r2SCAN meta-GGA gives Pt diffusion by exchange with a vacancy in trimolybdenum silicide (Mo3Si) [Pm-3n] (Mo-site substitutional–vacancy pair, vacancy also on the Mo site) (remark: not checked against measurements; an upper bound; activation energies built on it missed their lab check) a diffusion barrier along [010] of 3.06 eV, an upper bound on the barrier to 3D long-range migration, Em of 3.28 eV and a peak energy of the highest impurity–vacancy exchange step, measured from the most strongly bound impurity–vacancy pair of 1.79 eV. RPBE//rev-vdW-DF2 gives the AlCl–F bond-breaking step AlClF* → AlCl* + F* on Al-terminated D023-ZrAl3(110) (remark: this method puts whole depositions too far uphill) a reaction energy with each species adsorbed separately of 0.25 eV. LAK on r²SCAN geometries gives an O atom (bonded to 2 In and 1 Zn; 2.57 Å from the defect) at interstitial H (charge -1; as H on metal; nearest metals Zn at 1.7 Å, In at 1.9 Å, Zn at 2.2 Å, In at 2.5 Å and Zn at 2.9 Å) in a-In-Zn-O (cation ratio In:Zn = 1:3) (remark: such values missed their lab check; a learned potential made the glass; usually not the lowest form at this charge) a ¹⁷O C_Q of -3.18 MHz. r2SCAN meta-GGA gives the Mg–H complex (Mg_Hf–H_i) in o-hafnium oxide [Pca21] (charge -1, C1 symmetry, atom: the defect's H, with 1 O and 1 Hf as neighbours) an Einstein frequency along the stiffest axis (all other atoms fixed) of 3544 cm^-1, a middle principal Einstein frequency of the atom with the rest of the lattice held fixed of 874 cm^-1 and a single-atom vibrational frequency in the softest direction with all other atoms frozen of 658 cm^-1. B3LYP-D4/C-PCM gives INT2 for Ge–O cleavage by HF in the GeO2 cluster model Ge(OH)3-OGe(OH)3 in aqueous solution (6 further explicit waters, etchant at 1 mol/L, associative path; at this point: adduct) a r(Ge–O_leaving) of 2.000 Å, an internuclear separation R(Ge–F) of the new bond of 1.831 Å and a ∠(new bond, bond to LG) of 178 deg. r²SCAN+rVV10//rev-vdW-DF2 predicts that the reaction Cu(P(CH3)3)(Cp)* + H* → Cu(P(CH3)3)* + CpH* on Cu(111) (remark: this method puts whole depositions too far uphill) has a reaction energy with each species adsorbed separately of 0.29 eV. HSE06 ΔSCF on HSE06+D3(BJ) geometries gives an O atom (bonded to 1 O at 1.46 Å and 2 Hf at 2.25 to 2.26 Å; 0.0 Å from the defect's centre; 1.5 Å into the amorphous HfO2 from the interface) at an O dangling bond (backed by three Hf) (charge +1; 1.5 Å into the amorphous HfO2 from the interface) in a stack of a-HfO2/1L-MoS2 heterostructure (remark: atoms' shifts narrowly missed their lab check; one small model of the interface; the defect has rebonded away from its first site) an O 1s binding energy shift with respect to the same atom without the defect of 1.59 eV. PBEsol ΔSCF on r²SCAN+rVV10 geometries gives a C atom (in C6H5CoO; bonded to H, 2 C and Co; one of 5 alike) of the adsorbed product of the step CoCp(CO)2 → Co(C5H5)(CO)* + CO* on TiN(100) (clean surface) (adsorption density 0.86 nm⁻²) (remark: not checked against measurements; the product may have lower forms) a core-level C 1s binding-energy shift (relative to C bonded to H, 2 C and Co in gaseous CoCp(CO)2, after adding the adsorbate-free surface's work function) of -3.46 eV.